SevenNet-l3i5 (machine-learned potential) run on SnSi3Ge4 in Fmm2, no. 42 finished: SnGe–SiGe mixing energy (Pmma endmembers as reference) = 30.11 meV atom⁻¹